Simulation summary

a stack of amorphous Hf0.5Zr0.5O2 on amorphous SiO2, interface 2 / HISS (remark: one small model of the interface; the same calculation in HSE06 missed its lab check) / ΔEV, EV(a-Hf0.5Zr0.5O2) − EV(a-SiO2) 0.61 eV / conduction-band discontinuity ΔEc, amorphous SiO2 minus amorphous Hf0.5Zr0.5O2 1.83 eV
an isolated pair of neutral H and O atoms, lowest electronic state found, head-on collision, by centre-of-mass energy / scalar-relativistic CCSD(T) (remark: not checked against measurements) / turning-point distance for a collision energy of 1000 eV 0.0765 angstrom
the gas-phase reaction Si(NEt2)4 → Si(NEt2)3 + NEt2 / a collision-limit estimate on ωB97M-V//PBE0-D3(BJ) (remark: not checked against measurements) / upper limit of log10 k∞ (k∞ in s⁻¹) at 200 °C -24.0 / upper limit of log10 k∞ (k∞ in s⁻¹) at 300 °C -16.1 / upper limit of log10 k∞ (k∞ in s⁻¹) at 400 °C -10.5
NbCl5 adsorbed on amorphous SiO2 with 4.1 OH per nm², coverage 0.69 per nm², intact / r²SCAN+rVV10 (remark: one small patch, and a learned potential made the glass; the surface is metastable, as it has a lower form) / surface deformation energy 0.20 eV / adsorbate preparation energy 0.43 eV / interaction energy of adsorbate and substrate frozen in their adsorbed geometries -1.77 eV / dispersion component of the adsorption energy from the nonlocal correlation functional -0.33 eV / ΔZPE_ads 0.02 eV / maximum adsorbate vibrational wavenumber (harmonic approximation) 420 cm-1
amorphous Al2O3 with 7.2 OH per nm², full inhibitor layer of 1,3-diisopropylimidazol-2-ylidene (bound by IiPr → IiPr*), 1.11 nm² cell, 0.9 molecules per nm² / r²SCAN+rVV10 (remark: one more molecule would fit; one patch of a glass that a learned potential made; the slab has a lower form) / covered area fraction (van der Waals spheres) 0.46 / maximum pinhole diameter 5.3 angstrom / average adsorbate height above the surface (to the top atom of each molecule) 4.1 angstrom
amorphous oxide with a metal composition of In:Ga:Zn = 1:3:6, Ga atom (bonded to 4 O; 3.81 Å from the defect) at an O vacancy (charge 0; the missing O was bonded to 1 Ga and 3 Zn; nearest metals Zn at 1.5 Å, Ga at 1.5 Å, Zn at 2.0 Å, Zn at 2.3 Å and Zn at 3.4 Å) / LAK on r²SCAN geometries (remark: such values missed their lab check; a learned potential made the glass) / ⁷¹Ga quadrupole coupling C_Q (eQV_zz/h) 16.3 MHz
hexagonal SrHgPb (space group P6_3mc), r²SCAN geometry / HSE06 + Boltzmann transport with a constant mean free path (remark: the same calculation in r2SCAN missed its lab check) / single-band carrier concentration at 295 K from the absolute value of the mean RH 0.0738 ×10²² cm⁻³ / Hall mobility μH at 295 K per nanometer of mean free path 9.03 cm²/Vs
amorphous oxide with a metal composition of In:Ga:Zn = 3:1:2, Zn atom (bonded to 4 O and 1 H; to 4 O without the defect; 2.16 Å from the defect) at interstitial H (charge -1; as H on metal; nearest metals Ga at 1.7 Å, In at 1.9 Å, Zn at 2.2 Å, Ga at 3.0 Å and In at 3.4 Å) / DFT-r2SCAN (remark: not checked against measurements; a learned potential made the glass; the structure isn't a minimum in HSE06; usually not the lowest form at this charge; without the cell's charged background, about 0.2 eV higher per unit of positive charge; with the core hole its sign may differ) / initial-state Zn 1s binding energy relative to the average for zinc in the defect-free film 0.15 eV / ΔEB(Zn 1s, initial state) with respect to the same site in the defect-free cell 0.12 eV
one additional H atom incorporated in an amorphous Ta2N matrix, single supercell, highest TS on the easiest percolation path, d(Ta) = 1.82, 1.83, 1.87 Å / DFT-r2SCAN (remark: a learned potential made the glass) / Bader charge on H -0.67 e / estimated hydrogen partial volume v_H 2.9 Å^3 / displacement of the most displaced host atom (Ta) 0.10 angstrom
gas-phase reaction AlCl2(NHtBu) → AlCl2(NH2) + Me2C=CH2 / ωB97M(2)//PBE0-D3(BJ) (remark: not checked against measurements) / enthalpy of reaction at 298 K 61.6 kJ mol⁻¹
Mo(CO)2(a) → Mo(CO)(a) + CO(a) on nitrogen-precovered molybdenum (321) at 10.8 N nm⁻², slab cell with a surface area of 1.11 nm² / r²SCAN+rVV10//rev-vdW-DF2 (remark: the same calculation in rev-vdW-DF2 missed its lab check on clean surfaces' barriers; the layer has a lower arrangement that the search missed; the surface itself rearranges; the layer rearranges into a higher form than its reference, and a lower one may exist; the search may have missed a lower arrangement of the layer; only an estimate, as no saddle converged) / change in transition-state energy from the clean surface, with both energies relative to the gas 1.48 eV
otherwise clean Si(111)-2×2 with adatoms, reaction Cl* + H* → HCl(g) (recombinative desorption) at an adatom and the nearest rest atom (Si-Cl and Si-H), 1.54 nm² cell / rev-vdW-DF2//r²SCAN+rVV10 (remark: r2SCAN+rVV10 missed its lab check on barriers; no saddle was found) / reaction barrier 2.42 eV